* rock-salt scandium monoselenide (Fm3̄m), (110) face, top layer half a layer of ScSe, then ScSe: r²SCAN E_surf 0.73 J/m^2
* Gd₂HfO₅ (Cmcm), (001) face, top layer Gd, then O: r²SCAN E_surf 1.35 J/m^2
* TlTaS₃ (Pnma), (101) face, top layer S, then Tl: r²SCAN E_surf 0.18 J/m^2
* Mg₃Nb₂O₈ (C2/m), (110) face, top layer half a layer of Mg, then O, O, Mg and Nb: r²SCAN E_surf 1.09 J/m^2
* Zr2WO4(PO4)2 (Pbcn), (100) surface, ending in O over O, O and P: r²SCAN E_surf 0.82 J/m^2
* Sc₆C₂NS₃ (C2/m), (101̄) face, top layer 3 Sc, then C₂NS₃: r²SCAN E_surf 0.96 J/m^2
* YMnSe₃ (Pnma), (100) face, top layer Se, then Y: r²SCAN E_surf 0.30 J/m^2
* V4MoFe (P4/mmm), (100) surface, ending in half a plane of V2Mo over V2Fe: r²SCAN E_surf 2.98 J/m^2